DFT results

r2SCAN with HSE06's shift run on amorphous Hf84Al8La8 oxide (remark: a learned potential made the glass) finished: theoretical Tauc optical gap = 5.410 eV, refractive index at a wavelength of 633 nm = 2.058
r2SCAN with HSE06's shift run on a-As46Te19Se19S16 (remark: a learned potential made the glass; this method failed a lab check: Tauc gap, between like materials) finished: theoretical Tauc optical gap = 1.294 eV
r2SCAN with HSE06's shift run on a-(Ta2O5)0.55(Nb2O5)0.153(Bi2O3)0.099(GeO2)0.198 (remark: a learned potential made the glass) finished: theoretical Tauc optical gap = 4.335 eV, refractive index at a wavelength of 633 nm = 2.087
r2SCAN with HSE06's shift run on a-(La2O3)0.22(GeO2)0.11(TeO2)0.671 (remark: a learned potential made the glass) finished: theoretical Tauc optical gap = 3.833 eV, refractive index at a wavelength of 633 nm = 2.029
r2SCAN with HSE06's shift run on amorphous Ge26Te66S8 (remark: a learned potential made the glass; this method failed a lab check: Tauc gap, between like materials) finished: theoretical Tauc optical gap = 0.648 eV
r2SCAN with HSE06's shift run on amorphous Zr70Ta30 oxide (remark: a learned potential made the glass) finished: theoretical Tauc optical gap = 4.844 eV, refractive index at a wavelength of 633 nm = 2.171
r2SCAN with HSE06's shift run on a-Zr0.92Al0.08O0.96N0.667 (remark: a learned potential made the glass) finished: theoretical Tauc optical gap = 3.143 eV, refractive index at a wavelength of 633 nm = 2.510
r2SCAN with HSE06's shift run on a-As26Se74 (remark: a learned potential made the glass; this method failed a lab check: Tauc gap, between like materials) finished: theoretical Tauc optical gap = 1.553 eV
r2SCAN with HSE06's shift run on a-(Ta2O5)0.504(HfO2)0.406(ZrO2)0.09 (remark: a learned potential made the glass) finished: theoretical Tauc optical gap = 4.777 eV, refractive index at a wavelength of 633 nm = 2.112
r2SCAN with HSE06's shift run on a-(SiO2)0.89(GeO2)0.11 (remark: a learned potential made the glass) finished: theoretical Tauc optical gap = 5.878 eV, refractive index at a wavelength of 633 nm = 1.490
r2SCAN with HSE06's shift run on amorphous Al59Si33Sr8 oxide (remark: a learned potential made the glass) finished: theoretical Tauc optical gap = 6.169 eV, refractive index at a wavelength of 633 nm = 1.621
r2SCAN with HSE06's shift run on a-(ZrO2)0.621(TiO2)0.326(Ta2O5)0.053 (remark: a learned potential made the glass) finished: theoretical Tauc optical gap = 4.469 eV, refractive index at a wavelength of 633 nm = 2.226
r2SCAN with HSE06's shift run on a-As6Te7Se87 (remark: a learned potential made the glass; this method failed a lab check: Tauc gap, between like materials) finished: theoretical Tauc optical gap = 1.318 eV
r2SCAN with HSE06's shift run on a-Si0.71Al0.16B0.13O1.067N0.525 (remark: a learned potential made the glass) finished: theoretical Tauc optical gap = 5.243 eV, refractive index at a wavelength of 633 nm = 1.690
r2SCAN with HSE06's shift run on a-Ge30Te38Se32 (remark: a learned potential made the glass; this method failed a lab check: Tauc gap, between like materials) finished: theoretical Tauc optical gap = 0.966 eV
r2SCAN with HSE06's shift run on a-As24Te23Se53 (remark: a learned potential made the glass; this method failed a lab check: Tauc gap, between like materials) finished: theoretical Tauc optical gap = 1.042 eV
r2SCAN with HSE06's shift run on a-Al0.51Hf0.26Si0.23O1.062N0.455 (remark: a learned potential made the glass) finished: theoretical Tauc optical gap = 4.406 eV, refractive index at a wavelength of 633 nm = 1.925
r2SCAN with HSE06's shift run on amorphous As27Ge15Se43Te15 (remark: a learned potential made the glass; this method failed a lab check: Tauc gap, between like materials) finished: theoretical Tauc optical gap = 1.211 eV
r2SCAN with HSE06's shift run on a-ZrO2–HfO2 (81 mol% ZrO2, 19 mol% HfO2) (remark: a learned potential made the glass) finished: theoretical Tauc optical gap = 5.178 eV, refractive index at a wavelength of 633 nm = 2.178
r2SCAN with HSE06's shift run on a-Ge22Te15S63 (remark: a learned potential made the glass; this method failed a lab check: Tauc gap, between like materials) finished: theoretical Tauc optical gap = 1.785 eV
r2SCAN with HSE06's shift run on a-Ge35Te30Se35 (remark: a learned potential made the glass; this method failed a lab check: Tauc gap, between like materials) finished: theoretical Tauc optical gap = 0.828 eV
r2SCAN with HSE06's shift run on a-(HfO2)0.681(SiO2)0.255(Ta2O5)0.064 (remark: a learned potential made the glass) finished: theoretical Tauc optical gap = 5.273 eV, refractive index at a wavelength of 633 nm = 1.954
r2SCAN with HSE06's shift run on a-(SiO2)0.75(P2O5)0.15(B2O3)0.1 (remark: a learned potential made the glass) finished: theoretical Tauc optical gap = 7.829 eV, refractive index at a wavelength of 633 nm = 1.485
r2SCAN with HSE06's shift run on a-(HfO2)0.958(Al2O3)0.042 (remark: a learned potential made the glass) finished: theoretical Tauc optical gap = 5.505 eV, refractive index at a wavelength of 633 nm = 2.074